Calculated properties

1. amorphous ternary oxide containing indium and gallium in a mole ratio of 1 to 2, O atom (bonded to 1 In and 2 Ga at 1.82 to 2.14 Å), defect-free, quenched sample 7: HSE06 on r2SCAN geometries (remark: such values missed their lab check; a learned potential made the glass) ¹⁷O quadrupole coupling constant (C_Q) 4.45 MHz
2. diffusion of zirconium along the Σ3 (111)[1-10] symmetrical tilt grain boundary in face-centered cubic copper: RPBE (remark: the same calculation in r2SCAN missed its lab check) ΔE for moving the solute from its most stable bulk Cu site to the segregation site (negative = downhill) 0.03 eV
3. MgZnO2(Pmc21):In_Zn 6.25%, 1.3×10²¹ cm⁻³, ordered alloy, periodic array of neutral dopants, at the undoped r2SCAN lattice, no spin-orbit coupling: DFT (r2SCAN) (remark: not checked against measurements) EF − EC (rigid-band approximation, undoped host at the same electron concentration) 1.096 eV, rigid-band density of states at the Fermi level of the undoped host at the same electron concentration 2.3e+21 per eV per cm³
4. Ru2Al3 (I4/mmm), point defect Ni_Al, the lowest of the inequivalent sites: RPBE on r2SCAN geometries (remark: not checked against measurements) solution energy of Ni relative to bulk Ni and bulk Al 1.53 eV
5. the reaction Al(N(CH3)2)F* → AlF* + N(CH3)2* on Al-terminated D023-ZrAl3(110): r2SCAN+rVV10//rev-vdW-DF2 (remark: this method puts whole depositions too far uphill) ΔE of reaction with adsorbates at infinite separation 0.10 eV
6. unmodified anatase TiO2(001), etch step CH3F(g) → CH3 (on 1 O) + F (on 1 Ti), with the surface's Ti-O parted (CH3F breaking its C-F bond), 1.28 nm² cell: RPBE//r2SCAN+rVV10 (remark: not checked against measurements; the surface is metastable, as it has a lower form) adsorption energy of the reactant in the initial state, negative when bound -0.21 eV, ΔE_rxn (separated reactants → product) -1.95 eV
7. bare C54-TiSi2(001), surface Ti atom (bonded to 7 Si, and to N of the adsorbate; 0.3 Å above the adsorbate-free surface's top heavy atom) beside intact adsorbed W(NtBu)2(NMe2)2, coverage 0.64 per nm²: r2SCAN ΔSCF on r2SCAN+rVV10 geometries (remark: its lab check passed, but had no case like this; the thin slab distorts; the surface is metastable, as it has a lower form; partly dissociated, with a bond stretched by over 18%; its calibration, in a metal, may not carry over; a bond of the surface opens) Ti 2p3/2 binding energy (referenced to the Fermi level, calibrated to one measured line) 454.16 eV
8. nickel monoaluminide (Pm-3m), dissolved Os, rich limits set by the pure elements or spontaneous vacancies, ignoring other compounds: RPBE on r2SCAN geometries (remark: the same calculation in r2SCAN missed its lab check) equilibrium activation energy Q for diffusion via Ni vacancies in the Ni-rich limit, measured from its lowest-energy site 4.52 eV, equilibrium activation energy for diffusion by the Ni vacancy mechanism, relative to its most stable site (Al-rich limit) 3.48 eV
9. amorphous In-Ga oxide (In:Ga = 1:5), O atom (bonded to 3 Ga; 3.60 Å from the defect) at interstitial H (charge +1; as a hydroxyl; nearest metals Ga at 2.3 Å, In at 2.6 Å, Ga at 2.7 Å, In at 2.9 Å and In at 2.9 Å): LAK on r2SCAN geometries (remark: such values missed their lab check; a learned potential made the glass) ¹⁷O quadrupole coupling constant (C_Q) 5.74 MHz
10. tetragonal perovskite barium titanium oxide, point defect Ir_Ba: G0W0 from r2SCAN + r2SCAN relaxation energies (remark: the perfect host is probably unstable at 0 K; spin-orbit coupling matters here, and is left out; less sure for a partly filled d or f shell; a charge may not be stable; the host's gap is unsure; a doubtful quasiparticle; not converged with the cell's size; not checked against measurements) ε(2+/+) − Ev 1.15 eV
11. elemental tantalum (Im-3m), point defect Be_Ta: PBEsol on r2SCAN geometries (remark: not checked against measurements) solution energy of Be relative to bulk Be 1.08 eV
12. non-crystalline In–Ga–Zn oxide with [In]:[Ga]:[Zn] = 1:4:1, O atom (bonded to 1 In and 2 Ga at 1.83 to 2.07 Å), defect-free, quenched sample 8: HSE06 on r2SCAN geometries (remark: such values missed their lab check; a learned potential made the glass) ¹⁷O quadrupole coupling constant (C_Q) 6.09 MHz
13. ditantalum carbide (P-3m1), diffusion of interstitial sodium: DFT (r2SCAN) net Bader charge of the Na atom in the transition state 0.63 e, μ(Na) at the transition state 0 Bohr magnetons, V_rel (saddle point) 17.8 Å^3, closest Na-Ta contact in the saddle-point configuration 2.18 Å, closest Na-C contact in the saddle-point configuration 2.37 Å
14. alpha-aluminium oxide (R-3c), point defect Be_Al, net spin 1 μB at charge 0 and 0 μB at charge -1: HISS (remark: such values missed their lab check) emission linewidth at 0 K for electron capture by the 0 charge state 0.83 eV
15. amorphous SiO2 with 4.1 Si-CH3 groups/nm², surface Si atom (bonded to 2 O and C, and to N of the adsorbate; 1.5 Å below the adsorbate-free surface's top heavy atom) beside adsorbed atomic N, coverage 0.69 per nm²: r2SCAN+rVV10 (remark: one small patch, and a learned potential made the glass; at best metastable, as a reacted form is lower; a bond of the surface opens) distance from Si to its nearest bonded O neighbour 1.60 Å, distance from Si to its farthest bonded O neighbor 1.66 Å, Si-C bond distance 1.83 Å, length of the Si-N bond to the adsorbed species 1.80 Å
16. monoclinic hafnium dioxide (P21/c), (F_O–Lu_Hf) defect complex, on the O site with 3 Hf neighbours at a mean 2.08 Å, net spin 1 μB at charge +1 and 0 μB at charge 0: HISS mass-weighted structural difference ΔQ = (Σ mi ΔR_i²)^½ between charge states +1 and 0 3.69 amu^½ Å, maximum atomic displacement between charge states +1 and 0 0.18 Å